When a surface F atom (bonded to 2 Hf; 3.1 Å below the adsorbate-free surface's top heavy atom) beside intact adsorbed SiMe3(OMe) on surface-fluorinated ($\bar{1}$11)-oriented monoclinic HfO$_2$ (fluorine areal density 18.3 nm⁻²) (at a coverage of 0.76/nm²) is calculated with PBEsol ΔSCF on r2SCAN+rVV10 geometries (remark: its lab check passed, but had no case like this; the surface is metastable, as it has a lower form; a bond of the surface opens), the F 1s binding energy (referenced to the vacuum level of the adsorbate-free surface, calibrated to one measured line) is 693.14 eV.